First-principles data

bare Mo(110) surface, surface Mo atom (bonded to 10 Mo, and to F and W of the adsorbate; level with the adsorbate-free surface's top heavy atom; one of 2 alike) beside the adsorbed product of the step WF6 → WF5* + F*, surface coverage 0.89 nm⁻² by r2SCAN+rVV10 (remark: the product may have lower forms) => shortest Mo–Mo bond length 2.66 Å, longest Mo–Mo bond 3.33 Å, interatomic distance of the Mo-F bond (substrate to adsorbate) 2.20 Å, interatomic distance of the Mo-W bond (substrate to adsorbate) 2.64 Å